{"compound": "MnAg₅O₂", "space_group": "R3̄m, No. 166", "method": "r²SCAN", "crystal density [g/cm³]": 8.83, "energy above the lowest-energy combination of other phases [meV/atom]": 39, "E_coh per atom [eV atom⁻¹]": 3.62, "total density of states (TDOS) at EF [per eV per atom]": 0.34}
{"compound": "V₄MoC₅", "space_group": "P6̄m2, No. 187", "method": "PBE", "crystal density [g/cm³]": 6.37, "energy above the lowest-energy combination of other phases [meV/atom]": 64, "E_coh per atom [eV atom⁻¹]": 7.09, "total density of states (TDOS) at EF [per eV per atom]": 0.28}
{"compound": "Hf₇Ge₃O₂₀", "space_group": "C2, No. 5", "method": "r²SCAN", "crystal density [g/cm³]": 9.13, "E_coh per atom [eV atom⁻¹]": 6.95}
{"compound": "Na₆Hg₅O₈", "space_group": "C2/m, No. 12", "method": "r²SCAN", "crystal density [g/cm³]": 6.94, "energy above the lowest-energy combination of other phases [meV/atom]": 21, "E_coh per atom [eV atom⁻¹]": 2.67}